monoclinic HfO2 (P21/c), C on O's site next to Ta on Hf's site, charge -2, at a 4-fold site of O, C1 symmetry / r2SCAN / bond length C-Ta (at the defect): 2.021 Å / net spin moment: 1 μB